HSE06 ΔSCF on r²SCAN+rVV10 geometries run on Ge(100)-(2×1), with one H on each dimer atom, In atom (in C2H6In; bonded to 2 C, and to Ge of the surface) of the adsorbed product of the step Ge-H* + InMe3 → Ge-InMe2* + CH4, coverage 0.78 per nm² (remark: its lab check passed, but had no case like this; its calibration, in a metal, may not carry over; the product may have lower forms) finished: In 3d5/2 core ionization energy (relative to the vacuum level of the surface with no adsorbate, calibrated using one experimental peak) = 449.21 eV